First-principles data

When AuGeP (R3m, no. 160) is calculated with r²SCAN, the elastic constant (C11) is 116 GPa, the elastic constant (C12) is 26.1 GPa, the elastic constant (C13) is 38.2 GPa, the elastic constant (C33) is 339 GPa, the elastic constant (C44) is 16.3 GPa and the elastic constant (C14) is 2.4 GPa.